First-principles data

crystal, system, method, remark, isotropic ⁶⁹Ga hyperfine coupling a [MHz], axial ⁶⁹Ga hyperfine coupling b (A∥ = a + 2b) [MHz]
hexagonal GaN, "N-on-Ga antisite defect (N_Ga), charge -2, spin 1, about C1 symmetry, nucleus: Ga with 4 N at 1.91 to 1.95 Å, 4.51 Å from the atom with the most spin", PBEsol on HSE06 geometries, the state is in doubt; the ground state is unsure; the isotropic part lacks core polarization, 10.9, 0.85